formula & symmetry & system & method & remark & γ$_{surf}$ [J m⁻²] \\
\hline
Al$_3$AuSi$_2$Y$_3$ (10-10) & P-62m & slab thickness = 12.0 Å & r²SCAN+SOC & - & 1.11 \\
AlAs$_6$In$_5$ (10-10) & P31m & slab thickness = 12.7 Å & PET-OMat-S (machine-learned potential) & - & 0.41 \\
BV (110) & I4$_1$/amd & slab thickness = 6.3 Å & DFT-PBEsol & - & 3.77 \\
MgZnTe2 & I-42d & (110) surface, 20.0 Å film & r²SCAN+rVV10 & - & 0.45 \\
BaFGaSb (100) & P4/nmm & slab thickness = 9.6 Å & DFT-PBEsol & - & 0.38 \\
Ga$_3$Ti$_2$ (100) & P4/m & slab thickness = 15.5 Å & r²SCAN+SOC & doubtful: it includes the strain energy of another functional's geometry & 1.66 \\
Ga3N2P & Imm2 & (100) surface, 10.2 Å film & DFT (LDA) & doubtful: it includes the strain energy of another functional's geometry & 1.16 \\
InAlSe2 & Cc & (010) surface, 13.0 Å film & DFT (LDA) & doubtful: it includes the strain energy of another functional's geometry & 0.39 \\
CuTaTi (100) & P4/nmm & slab thickness = 9.5 Å & HSEsol & doubtful: it includes the strain energy of another functional's geometry & 2.45 \\
Al$_4$Ir$_2$Mn (0001) & R-3m & slab thickness = 13.4 Å & optB88-vdW & doubtful: it includes the strain energy of another functional's geometry & 1.83 \\
WRuCu2Al6 & Amm2 & (010) surface, 6.4 Å film & DFT-HSE06 & doubtful: it includes the strain energy of another functional's geometry & 1.45 \\
CsCl-type SbU (110) & - & slab thickness = 13.0 Å & rVV10 & - & 0.95 \\